Q: What does r²SCAN+rVV10 give for PbO (Ibam)?
A: The formation energy is -1.26 eV per atom.
Measurements on PbO (phase not stated) find a formation enthalpy of -218.2 kJ/mol.

Task: estimate the r2SCAN meta-GGA result for LiSr2Zn2GaN4 (P21).
Answer: formation energy -0.57 eV per atom

Q: What does r2SCAN meta-GGA give for Li2TiN2 (I41/acd)?
A: The formation energy is -1.19 eV per atom.

Task: estimate the r2SCAN meta-GGA result for BaSrSiO$_{4}$ (P2$_{1}$/c).
Answer: formation energy -3.29 eV per atom

Task: estimate the DFT (PBEsol) result for Tl4Hf3O12 (P-1).
Answer: formation energy -2.00 eV per atom

Task: estimate the HSE06 hybrid DFT result for BaSr$_{2}$SiO$_{5}$ (I4/mcm).
Answer: formation energy -3.03 eV per atom

Q: What does r²SCAN+rVV10 give for Li$_{3}$Ca$_{2}$AlAs$_{2}$Se$_{2}$ (P2/m)?
A: The formation energy is -1.41 eV per atom.

Q: What does r2SCAN meta-GGA give for NiSn (P6/mmm)?
A: The formation energy is -0.17 eV per atom.
In the lab, NiSn (phase not stated) shows a formation enthalpy of -62.7 kJ/mol (298 K).

Task: estimate the r2SCAN meta-GGA result for Ca$_{16}$Hf$_{15}$TeO$_{48}$ (P1).
Answer: formation energy -3.53 eV per atom

Q: What does r2SCAN meta-GGA give for Ir$_{2}$Si (Fm$\bar{3}$m)?
A: The formation energy is -0.54 eV per atom.

Q: What does r2SCAN meta-GGA give for FePd$_{3}$In (Cmmm)?
A: The formation energy is -0.36 eV per atom.

Q: What does r2SCAN meta-GGA give for La$_{2}$BeB$_{7}$ (P4bm)?
A: The formation energy is -0.49 eV per atom.

Task: estimate the r²SCAN+rVV10 result for MoRe$_{16}$OsAs$_{42}$ (Cm).
Answer: formation energy -0.11 eV per atom

Task: estimate the r2SCAN meta-GGA result for Nb$_{3}$Pd$_{2}$Se$_{2}$S$_{4}$ (R3m) (non-spin-polarized).
Answer: formation energy -0.95 eV per atom

Q: What does r2SCAN meta-GGA give for BeThO$_{3}$ (Pm$\bar{3}$m)?
A: The formation energy is -3.31 eV per atom.

Task: estimate the r2SCAN meta-GGA result for Zn$_{4}$PS$_{2}$Br (I$\bar{4}$2m).
Answer: formation energy -0.76 eV per atom

Q: What does r2SCAN meta-GGA give for La$_{2}$Pt$_{4}$Ge$_{3}$P (Pm)?
A: The formation energy is -1.06 eV per atom.

Task: estimate the r2SCAN meta-GGA result for 2H-YCuO$_{2}$.
Answer: formation energy -2.60 eV per atom

Q: What does r²SCAN+rVV10 give for CaMgBiI (P3m1)?
A: The formation energy is -1.04 eV per atom.

Q: What does r2SCAN meta-GGA give for Hf$_{4}$In$_{2}$C$_{3}$ (P$\bar{3}$m1)?
A: The formation energy is -0.82 eV per atom.

Q: What does r2SCAN meta-GGA give for Cu$_{2}$In$_{3}$Sn (Fmm2)?
A: The formation energy is 0.01 eV per atom.

Task: estimate the r2SCAN meta-GGA result for SrCaAlSbO6 (Pc).
Answer: formation energy -2.78 eV per atom

Q: What does r2SCAN meta-GGA give for PbGe12Si11O48 (P1)?
A: The formation energy is -2.26 eV per atom.

Q: What does r²SCAN+rVV10 give for SbPS$_{3}$ (P2$_{1}$/c)?
A: The formation energy is -0.23 eV per atom.

Task: estimate the HSE06 hybrid DFT result for Mg$_{4}$Ti$_{3}$O$_{10}$ (P1).
Answer: formation energy -3.04 eV per atom

Q: What does r²SCAN+rVV10 give for Ta$_{2}$Mo$_{3}$O$_{14}$ (R$\bar{3}$m)?
A: The formation energy is -2.43 eV per atom.

Q: What does B3LYP give for BeCd$_{7}$SnSi$_{7}$As$_{12}$P$_{4}$ (P1)?
A: The formation energy is -0.20 eV per atom.

Task: estimate the r2SCAN meta-GGA result for Li$_{12}$Al$_{13}$O$_{26}$ (R$\bar{3}$).
Answer: formation energy -2.92 eV per atom

Q: What does r2SCAN meta-GGA give for Tc2Si (I4/mmm)?
A: The formation energy is -0.43 eV per atom.

Task: estimate the r2SCAN meta-GGA result for CaYPt$_{2}$Sb$_{2}$ (P$\bar{4}$m2).
Answer: formation energy -1.16 eV per atom

Task: estimate the r2SCAN meta-GGA result for Yb$_{3}$AsN (Pnma).
Answer: formation energy -1.33 eV per atom

Task: estimate the r2SCAN meta-GGA result for Sr$_{3}$Al$_{10}$Si$_{2}$ (I4/mmm).
Answer: formation energy -0.25 eV per atom